Crystal & Case & Theory & Remark & Result \\
\hline
an In vacancy near the interface of pseudomorphic In0.5Ga0.5As on InP(001) & 2.2 Å into the In0.5Ga0.5As from interface 1, at a site bonded to 4 As, Fermi level at the VBM of In0.5Ga0.5As, against tetragonal In & DFT-HSE06 & one site in one model; the defect moves or rebonds away from this site; not converged with the cell's size; a hybrid's energy for a metal is a doubtful reference; not checked against measurements & defect formation energy E$_f$ for q = 0 3.34 eV \\
C-substituted cubic BN (F-43m) ([C] = 1.3×10²¹ cm⁻³, 1.56% of B sites) & periodic doping, neutral charge state, lattice vectors held at pristine r2SCAN values, 3m symmetry at the dopant, SOC off & DFT-r2SCAN & not checked against measurements; other states lie between the host-like edges & computed doping-induced band gap change between the host-like band edges -0.047 eV \\